First-principles data

crystal	system	method	remark	titanium-nitrogen distance in the activated complex (bond being broken) [Å]	magnitude of the TS imaginary frequency with the slab atoms held fixed [cm⁻¹]	net adsorbate charge at the transition state from Bader analysis [e]	ZPVE correction to the forward barrier height [eV]
reaction Ti(N(CH3)2)2Cl2* → Ti(N(CH3)2)Cl2* + N(CH3)2* on Si-terminated C54-TiSi2(111) precovered with 8.8 Cl per nm²	supercell area of 1.36 nm²	rev-vdW-DF2	the surface itself rearranges; counts from the reactant's rearranged layer; the top may be too high, as its layer is in a higher form than the reactant's; the search may have missed a lower arrangement of the layer; may include a further rebuilding of the surface; DFT didn't follow the whole path	3.17	105	-0.74	0.14